| crystal | symmetry | case | functional | remark | result |
|---|---|---|---|---|---|
| Pb5S2Se2Te | Cm | neutral Li interstitial, 30-atom cell, from the pure elements | r²SCAN | - | energy of formation -0.3 eV |
| Ta3Te2 | #139 | nanosheet, 1-layer | HSE06+D3(BJ) | doubtful | E_vac − EF 3.7 eV |